Simulation summary

crystal & space group & system & theory & remark & result & experiment \\
\hline
Sr$_2$ZnNBi (010) & P2$_1$/m & 4.2 Å film & r2SCAN+D3(BJ)-ATM & - & ionization potential 2.5 eV & - \\
CrVO4-type indium(III) phosphate & Cmcm & In-site Si, 1 in 6 & hybrid DFT (HSE06) & - & computed widest gap near the Fermi level 4.075 eV; computed gap between filled and empty levels 0.000 eV & undoped InPO4 (orthorhombic, Cmcm): band gap 4.5 eV \\
sphalerite-type cadmium telluride & - & Cd-site Hf, 1 in 16 & DFT (LDA) & doubtful & substitution energy 1.7 eV & - \\
AcCN$_2$F & P2$_1$/m & - & hybrid DFT (HSE06) & - & computed widest gap near the Fermi level 4.714 eV; computed gap between filled and empty levels 4.714 eV & - \\
TiMo2 & P-3m1 & (10-10) surface, 7.6 Å film & HSE03 & - & density of states within about 0.2 eV of the Fermi level 0.790 states/eV per atom & - \\
Ti$_2$V$_2$Mn (110) & I4/mmm & 4.3 Å film & DFT (PBEsol) & - & surface energy 2.4 J/m² & - \\
Sr$_2$CoO$_2$Br$_2$ & I4/mmm & O-site N, 1 in 10 & DFT (LDA) & doubtful: it includes the strain energy of another functional's geometry & substitution energy 2.8 eV & - \\
Sb$_2$AsS$_2$ & C2/m & sheet, 1 layer & DFT (LDA) & - & electron affinity 3.7 eV & - \\
MgNi$_4$Ga$_3$ & R$\bar{3}$m & Ga-site Si (8-fold site), 1 in 12 & hybrid DFT (HSE06) & - & density of states within about 0.4 eV of the Fermi level 0.293 states/eV per atom & - \\
Sn$_2$F$_3$Cl & P2$_1$3 & neutral Cl interstitial, 24-atom cell & hybrid DFT (HSE06) & - & computed widest gap near the Fermi level 1.978 eV; computed gap between filled and empty levels 1.219 eV; net spin moment of the cell 1 μB; largest spin moment on one atom 0.208 μB & - \\
V$_2$AlN (11$\bar{2}$0) & P6$_3$/mmc & 4.3 Å film & hybrid DFT (HSE06) & - & computed band gap 0.0 eV & - \\
YSc2S3 & P-3m1 & neutral Y vacancy, 24-atom cell & HISS & - & density of states within about 0.4 eV of the Fermi level 0.354 states/eV per atom & - \\
Zr$_2$Ti$_2$C$_3$ (001) & C2/m & 10.5 Å film & DFT (r2SCAN) & - & work function 3.4 eV & - \\
Cu$_2$MoCl$_6$ & - & neutral Cl vacancy in a sheet, 36-atom cell, from the pure elements & WC & doubtful: it includes the strain energy of another functional's geometry & defect formation energy 2.1 eV & - \\
Y$_4$Ir$_2$Pd & R$\bar{3}$m & - & DFT (PBEsol) & - & elastic constant C33 144.5 GPa; elastic constant C44 51.45 GPa; Poisson's ratio (Hill average) 0.329; longitudinal speed of sound in a polycrystal 4.180 km/s; transverse speed of sound in a polycrystal 2.109 km/s; elastic Debye temperature 250.7 K & - \\
Ga3Al4BN8 & Cm & In substituting for Ga (site 2 of 2), 1 in 12 & r2SCAN+rVV10 & doubtful: it includes the strain energy of another functional's geometry & substitution energy 2.0 eV & - \\
Ca$_4$Mg$_3$H$_{14}$ & P$\bar{6}$2m & neutral H vacancy (12-fold site), 63-atom cell & hybrid DFT (HSE06) & - & computed widest gap near the Fermi level 2.562 eV; computed gap between filled and empty levels 1.328 eV; net spin moment of the cell 1 μB; largest spin moment on one atom 0.043 μB & - \\
AuSn$_2$Sb (11$\bar{2}$0) & R$\bar{3}$m & 8.4 Å film & hybrid DFT (HSE06) & - & computed band gap 0.0 eV & - \\
Rh$_3$NiAl$_4$ & P4/mmm & Rh-site Ir (14-fold site), 1 in 12 & PET-OMat-S (machine-learned potential) & - & substitution energy 0.2 eV & - \\
Ti$_6$IrPd & Pm$\bar{3}$ & neutral Pd vacancy, 32-atom cell, from the pure elements & r2SCAN+SOC & - & defect formation energy 4.3 eV & - \\
Ca2Zn3 & Immm & Al substituting for Zn (site 1 of 2), 4.76% Al & DFT (r2SCAN) & - & lattice constant a 4.443 Å; lattice constant b 5.357 Å; lattice constant c 9.443 Å; mean distance from the doped site to its 4 nearest neighbours 2.633 Å; change in volume per atom 0.291 % & - \\
MgZrZn$_2$ (110) & P4/mmm & 10.9 Å film & r2SCAN+SOC & - & surface energy 1.3 J/m² & - \\
Al$_7$GaN$_4$P$_4$ & P1 & - & hybrid DFT (HSE06) & - & density 3.081 g/cm³; mean distance to the nearest neighbour 2.021 Å; lattice constant a 5.978 Å; lattice constant b 6.936 Å; lattice constant c 6.979 Å; mean distance from Ga to its nearest neighbour 1.973 Å & - \\
TiCu$_2$Ga (110) & Fm$\bar{3}$m & 4.2 Å film & r2SCAN+D3(BJ)-ATM & - & computed band gap 0.0 eV & - \\